Sc6InN7 (R-3m), under biaxial strain of +3% in the (0001) plane, other dimensions fixed by DFT-PBEsol → mean distance to the nearest neighbour 2.287 Å, shortest distance from N to its first shell of neighbours 2.264 Å, longest distance from N to its first shell of neighbours 2.343 Å
CuSnO2 (P4mm) by PBE+D3(BJ) → mean distance to the nearest neighbour 2.026 Å, lattice constant a 3.832 Å, mean distance from the Cu site to its 4 nearest neighbours 1.948 Å